DFT results

CH3Br/D0_23-ZrAl3(110) (Al-terminated) was studied in rev-vdW-DF2 (remark: this method missed its lab check on binding energies), where its harmonic free energy of adsorption at 10 Pa (200 °C) equals 0.63 eV, its harmonic free energy of adsorption at 10 Pa (300 °C) equals 0.84 eV and its harmonic free energy of adsorption at 10 Pa (400 °C) equals 1.04 eV. Within r²SCAN+rVV10//rev-vdW-DF2, HCHO adsorbate on Ni2Al3(10-11), Al-terminated (remark: the same calculation in rev-vdW-DF2 missed its lab check on binding energies) is found to have a harmonic free energy of adsorption at 10 Pa (200 °C) of -1.46 eV, a harmonic free energy of adsorption at 10 Pa (300 °C) of -1.20 eV and a harmonic free energy of adsorption at 10 Pa (400 °C) of -0.94 eV. PH3 adsorbed on Rh(100) was studied in r²SCAN+rVV10//rev-vdW-DF2 (remark: the same calculation in rev-vdW-DF2 missed its lab check on binding energies), where its harmonic free energy of adsorption at 10 Pa (200 °C) equals -0.88 eV, its harmonic free energy of adsorption at 10 Pa (300 °C) equals -0.66 eV and its harmonic free energy of adsorption at 10 Pa (400 °C) equals -0.44 eV. SiH3OCH3 adsorbed on Si-terminated ZrSi2(021) (axes c < a < b) was studied in r²SCAN+rVV10//rev-vdW-DF2 (remark: the same calculation in rev-vdW-DF2 missed its lab check on binding energies), where its harmonic free energy of adsorption at 10 Pa (200 °C) equals 0.34 eV, its harmonic free energy of adsorption at 10 Pa (300 °C) equals 0.63 eV and its harmonic free energy of adsorption at 10 Pa (400 °C) equals 0.92 eV.